PW91 run on rhombohedral TiSSe in R3m, no. 160, 2D form, 1L finished: ionization potential (IP) = 6.22 eV